DFT results

Calculations on ordered Hg0.5Zn0.5Te (P-4m2, no. 115) (+1.5% biaxial strain in the (110) plane) with DFT (PBE) yield a lowest optical phonon frequency at Γ (imaginary shown as negative) of 31.76 cm^-1.